Calculated properties

Compound  Case  Method  Remark  Result
amorphous InGaZnO4 (a-InGaZnO4)  O atom (bonded to 2 In and 2 Zn; 2.86 Å from the defect) at interstitial H (charge -1; as H on metal; nearest metals Zn at 1.8 Å, Ga at 1.8 Å, In at 2.1 Å, In at 2.7 Å and Zn at 3.1 Å)  LAK on r²SCAN geometries  such values missed their lab check; a learned potential made the glass; usually not the lowest form at this charge  quadrupole coupling C_Q of ¹⁷O -3.34 MHz
α-cristobalite SiO2(101) surface with 4.9 single silanol groups per nm²  band of the O-H stretch of hydrogen-bonded OH bonded to Si (2 modes per cell) at the reacting site before the step Hf-O-H* + SiCl4 → Hf-O-SiCl3* + HCl (earlier: HfCl4 binds at O-H and loses Cl as HCl, then H2O replaces the grafted group's Cl with OH, releasing HCl (three times)), 1.6 nm² per periodic cell  rev-vdW-DF2  such values missed their lab check in r2SCAN+rVV10  harmonic wavenumber (intensity-weighted mean) 3206 cm-1